DFT results

1. Y6GeTe3Se2 (space group C2/m), (0 1 0) surface, 18.6 Å thick film: r²SCAN mean nearest-neighbour distance 2.887 Å, height difference between the highest and lowest nuclei in the film 17.25 Å, shortest nearest-neighbor distance 2.732 Å
2. YbBr2 (space group Pnnm), (0 0 1) surface, 10.6 Å thick film: HSE mean nearest-neighbour distance 2.801 Å, height difference between the highest and lowest nuclei in the film 8.803 Å, shortest nearest-neighbor distance 2.747 Å
3. SnSeTe (space group C2/m), (1 1 0) surface, 15.1 Å thick film: GGA-PBEsol mean nearest-neighbour distance 2.742 Å, height difference between the highest and lowest nuclei in the film 14.10 Å, shortest nearest-neighbor distance 2.569 Å
4. V5Mo (space group C2/m), (0 1 0) surface, 8.5 Å thick film: r²SCAN mean nearest-neighbour distance 2.491 Å, height difference between the highest and lowest nuclei in the film 6.272 Å, shortest nearest-neighbor distance 2.446 Å
5. Al, slab model of the (001) surface, approx. thickness 12 Å, Ni instead of the outermost Al: GGA-PBEsol mean nearest-neighbour distance 2.533 Å, separation of the outermost nuclei along the surface normal 8.793 Å, distance from a substituted site to the nearest host atom in the film 2.379 Å
6. LuZnSn2 (space group P4/nmm), (1 0 0) surface, 6.4 Å thick film: r²SCAN mean nearest-neighbour distance 2.862 Å, height difference between the highest and lowest nuclei in the film 4.666 Å, shortest nearest-neighbor distance 2.614 Å
7. Ga2Al2P3As (space group P3m1), (11-20) surface, 5.8 Å thick film: HSE mean nearest-neighbour distance 2.345 Å, height difference between the highest and lowest nuclei in the film 4.453 Å, shortest nearest-neighbor distance 2.299 Å
8. Rb, slab model of the (001) surface, approx. thickness 11 Å, In instead of the outermost Rb: GGA-PBEsol mean nearest-neighbour distance 3.566 Å, separation of the outermost nuclei along the surface normal 4.889 Å, distance from a substituted site to the nearest host atom in the film 3.566 Å
9. Sr2CuP2O8 (space group C2/m), (0 0 1) surface, 6.3 Å thick film: HSE (remark: not the ground state) mean nearest-neighbour distance 1.704 Å, height difference between the highest and lowest nuclei in the film 4.479 Å, shortest nearest-neighbor distance 1.503 Å
10. In4AlPSb4 (space group Imm2), (1 0 0) surface, 6.7 Å thick film: HSE mean nearest-neighbour distance 2.654 Å, height difference between the highest and lowest nuclei in the film 5.245 Å, shortest nearest-neighbor distance 2.376 Å
11. Pd4CuAl3 (space group P4/mmm), (110) surface, 4.3 Å film: r²SCAN mean nearest-neighbour distance 2.541 Å, height difference between the highest and lowest nuclei in the film 2.207 Å, shortest nearest-neighbor distance 2.504 Å
12. Sc2PdZn6 (space group C2/m), (110) surface, 9.5 Å film: r²SCAN mean nearest-neighbour distance 2.554 Å, height difference between the highest and lowest nuclei in the film 7.704 Å, shortest nearest-neighbor distance 2.444 Å
13. ScZr3Cu4 (space group P4/mmm), (110) surface, 11.3 Å film: r²SCAN mean nearest-neighbour distance 2.690 Å, height difference between the highest and lowest nuclei in the film 9.525 Å, shortest nearest-neighbor distance 2.627 Å
14. TaP (space group I41md), (100) surface, 5.0 Å film: r²SCAN mean nearest-neighbour distance 2.448 Å, height difference between the highest and lowest nuclei in the film 3.464 Å, shortest nearest-neighbor distance 2.351 Å
15. CaTaGe (space group P4/nmm), (101) surface, 7.2 Å film: r²SCAN mean nearest-neighbour distance 2.761 Å, height difference between the highest and lowest nuclei in the film 6.096 Å, shortest nearest-neighbor distance 2.599 Å
16. YGe3 (space group Cmcm), (1 0 0) surface, 10.0 Å thick film: r²SCAN mean nearest-neighbour distance 2.588 Å, height difference between the highest and lowest nuclei in the film 8.075 Å, shortest nearest-neighbor distance 2.428 Å
17. Sc5ZrRu6 (space group Immm), (0 0 1) surface, 20.2 Å thick film: r²SCAN mean nearest-neighbour distance 2.737 Å, height difference between the highest and lowest nuclei in the film 18.08 Å, shortest nearest-neighbor distance 2.697 Å
18. WMoSe2Te2 (space group C2/m), 2D slab, thickness of 2 layers: HSE06+D3 mean nearest-neighbour distance 2.576 Å, separation of the outermost nuclei along the surface normal 10.15 Å, average spacing between adjacent layers 6.603 Å
19. MnTeMoO6 (space group P21212), 2D slab, thickness of 2 layers: r2SCAN+rVV10 (remark: not the ground state) mean nearest-neighbour distance 1.850 Å, separation of the outermost nuclei along the surface normal 16.51 Å, average spacing between adjacent layers 8.891 Å
20. Nb2CSSe (space group P3m1), 2D slab, thickness of 2 layers: r2SCAN+D3(BJ) mean nearest-neighbour distance 2.361 Å, separation of the outermost nuclei along the surface normal 14.56 Å, average spacing between adjacent layers 8.798 Å
21. MgGa2SiAs4 (space group I-42m), (1 0 0) surface, 5.8 Å thick film: r²SCAN mean nearest-neighbour distance 2.446 Å, height difference between the highest and lowest nuclei in the film 5.678 Å, shortest nearest-neighbor distance 2.344 Å
22. Sc4PtNi2Au (space group R-3m), (10-10) surface, 6.6 Å thick film: r²SCAN mean nearest-neighbour distance 2.655 Å, height difference between the highest and lowest nuclei in the film 5.255 Å, shortest nearest-neighbor distance 2.483 Å
23. Mg4IrCu2 (space group R-3m), (0001) surface, 21.1 Å thick film: r²SCAN mean nearest-neighbour distance 2.611 Å, height difference between the highest and lowest nuclei in the film 19.46 Å, shortest nearest-neighbor distance 2.549 Å
24. CaVAs2O8 (space group C2/m), (100) surface, 4.0 Å film: GGA-PBEsol mean nearest-neighbour distance 1.780 Å, height difference between the highest and lowest nuclei in the film 3.078 Å, shortest nearest-neighbor distance 1.671 Å
25. CsPbTlCl6 (space group P312), (11-20) surface, 10.8 Å thick film: r²SCAN mean nearest-neighbour distance 2.664 Å, height difference between the highest and lowest nuclei in the film 10.51 Å, shortest nearest-neighbor distance 2.407 Å
26. CoNi2Au3Sn6 (space group C2/m), (100) surface, 19.0 Å film: r²SCAN mean nearest-neighbour distance 2.603 Å, height difference between the highest and lowest nuclei in the film 18.11 Å, shortest nearest-neighbor distance 2.514 Å
27. La5SiTe4 (space group I4/m), (110) surface, 14.2 Å film: r²SCAN mean nearest-neighbour distance 3.090 Å, height difference between the highest and lowest nuclei in the film 13.17 Å, shortest nearest-neighbor distance 2.891 Å
28. Co2PtNi2, slab model of the (110) surface, ~7 Å thick, indexed on the ordered crystal's axes, outermost Pt replaced by Al: GGA-PBEsol mean nearest-neighbour distance 2.371 Å, separation of the outermost nuclei along the surface normal 5.484 Å, distance from a substituted site to the nearest host atom in the film 2.500 Å
29. SrCuGe (space group P63/mmc), (11-20) surface, 8.3 Å thick film: r²SCAN mean nearest-neighbour distance 2.620 Å, height difference between the highest and lowest nuclei in the film 6.320 Å, shortest nearest-neighbor distance 2.326 Å
30. MgYPt2, slab model of the (110) surface, approx. thickness 7 Å, Al instead of the outermost Mg: GGA-PBEsol mean nearest-neighbour distance 2.706 Å, separation of the outermost nuclei along the surface normal 5.248 Å, distance from a substituted site to the nearest host atom in the film 2.582 Å
31. UWC2 (space group Pnma), (001) surface, 5.5 Å film: r²SCAN mean nearest-neighbour distance 2.062 Å, height difference between the highest and lowest nuclei in the film 4.798 Å, shortest nearest-neighbor distance 1.988 Å
32. V6WO12 (space group R-3), (11-20) surface, 8.9 Å thick film: r²SCAN mean nearest-neighbour distance 1.906 Å, height difference between the highest and lowest nuclei in the film 7.828 Å, shortest nearest-neighbor distance 1.787 Å